Computed values

We ran HSE06 on monoclinic Al₃InP₂Sb₂ (space group Cm, #8) (+0.75% [010]/[001] shear strain) and found that its mean nearest-neighbour distance is 2.476 Å, its shortest Sb nearest-neighbour distance is 2.604 Å and its longest Sb–X distance (X = first-shell neighbor) is 2.754 Å.
When tetragonal Co₂GaSc₃ (space group P4/mmm, #123) (-3.6% [001] uniaxial strain, lateral dimensions fixed) is calculated with r2SCAN, the mean nearest-neighbour distance is 2.715 Å, the shortest Ga nearest-neighbour distance is 2.849 Å and the longest Ga–X distance (X = first-shell neighbor) is 3.197 Å.
When monoclinic Pb₂SnSrTe₄ (space group P2/m, #10) (fixed CaPb₂SnTe₄ cell) is calculated with r2SCAN, the mean nearest-neighbour distance is 3.215 Å and the ⟨dNN⟩ (Sr site, 6-fold coordination) is 3.255 Å.
When rhombohedral CCuNb₂ (space group R-3m, #166) (fixed Nb₂AuC cell) is calculated with r2SCAN, the mean nearest-neighbour distance is 2.373 Å and the ⟨dNN⟩ (Cu site, 12-fold coordination) is 3.027 Å.
We ran r2SCAN on Ti2SiGe3 (space group Amm2) (on the lattice of Mo2SiGe3) and found that its mean nearest-neighbour distance is 2.662 Å and its ⟨dNN⟩ (Ti site, 10-fold coordination) is 2.689 Å.
We ran r2SCAN on cubic AuCs₃O (space group Pm-3m, #221) and found that its mean nearest-neighbour distance is 3.148 Å, its a-axis lattice constant is 5.814 Å and its ⟨dNN⟩ (Cs site, 2-fold coordination) is 2.907 Å.
When Ca2SF2 (space group P-3m1) (+4.5% shear strain between [0001] and [1-100]) is calculated with r2SCAN, the mean nearest-neighbour distance is 2.429 Å, the shortest S nearest-neighbour distance is 2.793 Å and the longest S–X distance (X = first-shell neighbor) is 2.865 Å.
We ran r2SCAN on orthorhombic AlCuGaTi (space group Pmmm, #47) (fixed HfCuGaAl cell) and found that its mean nearest-neighbour distance is 2.781 Å and its ⟨dNN⟩ (Ti site, 12-fold coordination) is 2.811 Å.
When tetragonal Al₂Se₄Zn (space group P-42m, #111) (+1.5% [110] uniaxial strain, lateral dimensions fixed) is calculated with r2SCAN, the mean nearest-neighbour distance is 2.424 Å, the shortest Zn nearest-neighbour distance is 2.467 Å and the longest Zn–X distance (X = first-shell neighbor) is 2.470 Å.
We ran r2SCAN on rhombohedral Al₂BaO₇Sb₂ (space group R32, #155) (+2.4% [11-20] uniaxial strain, lateral dimensions fixed) and found that its mean nearest-neighbour distance is 1.878 Å, its shortest Al nearest-neighbour distance is 1.717 Å and its longest Al–X distance (X = first-shell neighbor) is 1.778 Å.
When beta-MgAgSb (space group P4/nmm) (+2.25% biaxial strain in the (100) plane, other dimensions held) is calculated with r2SCAN, the mean nearest-neighbour distance is 2.939 Å, the shortest Ag nearest-neighbour distance is 2.943 Å and the longest Ag–X distance (X = first-shell neighbor) is 3.144 Å.
When K4IClBr2 (space group I-4) (+2.25% biaxial strain in the (001) plane, other dimensions held) is calculated with PBEsol, the mean nearest-neighbour distance is 3.154 Å, the shortest Br nearest-neighbour distance is 3.200 Å and the longest Br–X distance (X = first-shell neighbor) is 3.236 Å.
We ran r2SCAN+D3(BJ) on monoclinic Bi₄CaO₈Sr (space group Cm, #8) (ε_biax = +2.4% in the (100) plane, all other strains zero) and found that its mean nearest-neighbour distance is 2.108 Å, its shortest O nearest-neighbour distance is 2.005 Å and its longest O–X distance (X = first-shell neighbor) is 2.297 Å.
When tetragonal FeGe₂LaMn (space group I-4m2, #119) (fixed LaMnFeSi₂ cell) is calculated with r2SCAN (remark: doubtful: a control may not isolate what it is meant to, or may not be quite as described), the mean nearest-neighbour distance is 2.591 Å and the ⟨dNN⟩ (Ge site, 4-fold coordination) is 2.440 Å.
We ran r2SCAN on HfZr2 (space group P6/mmm) (-1.5% biaxial strain in the (0001) plane, other dimensions held) and found that its mean nearest-neighbour distance is 2.941 Å, its shortest Zr nearest-neighbour distance is 2.848 Å and its longest Zr–X distance (X = first-shell neighbor) is 3.249 Å.
We ran r2SCAN+D3(BJ) on trigonal Hf₂SSe₅Zr (space group P3m1, #156) (fixed ZrPt₂SSe₅ cell) and found that its mean nearest-neighbour distance is 2.612 Å and its ⟨dNN⟩ (Hf site, 6-fold coordination) is 2.606 Å.